First-principles data

Q: What does HSE06 give for InAuMg2S4 (No. 121) ((001) biaxial strain, ε = +1%)?
A: The calculated band gap is 2.2 eV.

Q: What does PBEsol give for SnZrPb2O6 (No. 6) ((001) biaxial strain, ε = +1.5%)?
A: The calculated band gap is 2.4 eV.

Q: What does r2SCAN+SOC give for ZrCuAu2Te4 (No. 121)?
A: The calculated band gap is 0.0 eV.

Q: What does mBJ give for MgCN2 (magnesium carbodiimide) (No. 166) ((11-20) biaxial strain, ε = -0.5%)?
A: The calculated band gap is 5.2 eV.